First-principles data

Compound  Space group  System  Method  Root-mean-square displacement of Sc along one axis at 298 K by r2SCAN [Å]
orthorhombic ScHf3N4  No. 65  element: Sc  r²SCAN, harmonic  0.056